{"formula": "ordered W₀.₂₅Mo₀.₇₅Se₀.₂₅S₀.₂₅Te₁.₅", "sg": "Pm", "xc": "HSE03", "remark": "doubtful: it includes the strain energy of another functional's geometry", "energy of mixing from WMo3Se2Te6 and WMo3S2Te6 in the Pm structure [meV/atom]": -0.881}